Computed values

monoclinic TiWAl6 [C2/m], +1% strain applied along the [100] axis | DFT-r2SCAN | volume 15.2 Å3/atom
monoclinic SbAlBr6 [C2/m] | DD-r2SCANH | calculated lowest direct bandgap 4.910 eV
SnW2Se8 [P-3m1] | SOGGA (remark: doubtful: it includes the strain energy of another functional's geometry) | formation enthalpy 0.17 eV/atom
VAu4 [I4/m], spins parallel | DFT-PBEsol | unit cell dimension a 6.399 Å | unit cell dimension c 3.975 Å | density 17.11 g cm⁻³ | ⟨dNN⟩ 2.795 Å; vs experimental value: VAu4 (Ni4Mo type, I4/m): a = 6.4, c = 3.98 Å
trigonal PbZn7O8 [P3m1] | DFT-PBEsol | conduction-band effective mass 0.64 m_0
Pd2AlSn [P21/c] | vdW-DF3-opt1 | calculated Eg 0.00 eV
orthorhombic In6AlGaAs8 [Amm2] | B1WC | calculated Eg 0.73 eV
tetragonal ThCr2Ge2 [I4/mmm], under 7.5 GPa | DFT-PBEsol | electronic density of states near the Fermi level (within about 0.2 eV) 0.783 states/eV per atom | maximum spin magnetic moment on a single atom 2.076 μB
A15 Nb3Au | DFT-PBEsol | electronic density of states near the Fermi level (within about 0.2 eV) 1.436 states/eV per atom | Hill shear modulus 69.14 GPa | Hill-averaged Young's modulus 186.1 GPa | elastic tensor component C11 369.7 GPa | elastic tensor component C12 116.5 GPa | elastic tensor component C44 44.99 GPa
Y2Co4Si3P [P4mm] | DFT-HSE06 (remark: doubtful: it includes the strain energy of another functional's geometry) | formation enthalpy -0.80 eV/atom
double perovskite cesium sodium indium chloride | r2SCANh | volume 29.4 Å3/atom
tetragonal YUO4 [P4/mmm], biaxial ε∥ = +0.8%, (001) plane | DFT-r2SCAN (remark: doubtful) | electronic density of states near the Fermi level (within about 0.2 eV) 0.182 states/eV per atom | spin polarization near the Fermi level 99.99 %